## the gas-phase dissociation RuH2F2⁺ (rearranged) → RuHF2⁺ + H
ωB97M-V//ωB97X-D3(BJ) results
remark: not checked against measurements
dissociation energy D_0: 3.94 eV

## amorphous In-Ga-Zn oxide (In:Ga:Zn = 3:1:1), Zn atom (bonded to 4 O; 3.85 Å from the defect) at interstitial H (charge -1; as H on metal; nearest metals In at 1.9 Å, In at 2.1 Å, In at 2.9 Å, In at 3.2 Å and In at 3.7 Å)
LAK on r2SCAN geometries results
remark: such values missed their lab check; a learned potential made the glass; usually not the lowest form at this charge; includes a lasting rearrangement of the glass; the sign means little, as η is near 1
C_Q (e²qQ/h) of ⁶⁷Zn: 8.4 MHz

## OH⁻ formation from SnH3(OH) by gas-phase DEA with loss of neutral SnH3
B2GP-PLYP-D3(BJ)//ωB97X-D3(BJ) results
remark: not checked against measurements
thermochemical threshold E_th(0 K): 2.10 eV

## the reaction Ni(CH2CHCH2)2* + H* → Ni(CH2CHCH2)* + CH3CHCH2* on Ni/Si-terminated NiSi(111)
optB88-vdW//rev-vdW-DF2 results
remark: this method puts whole depositions too far uphill
surface reaction energy ΔE, each adsorbate in its own cell: -1.05 eV